Calculated properties

amorphous In-Ga-Zn oxide (In:Ga:Zn = 10:1:1), In atom (neighbours O at 2.04, 2.07, 2.13 and 2.53 Å; H at 1.84 Å; nearest metal In at 3.22 Å; 1.84 Å from the defect) at an O vacancy holding one H (charge +1; as H on metal; the missing O was bonded to 3 In and 1 Zn; nearest metals In at 2.1 Å, In at 2.2 Å, Zn at 2.4 Å, In at 2.8 Å and In at 3.4 Å) | HSE06 on r2SCAN geometries (remark: such values missed their lab check, which had only other elements; a learned potential made the glass; the sign means little, as η is near 1) | ¹¹⁵In NQCC (C_Q): -192 MHz | quadrupolar asymmetry: 0.96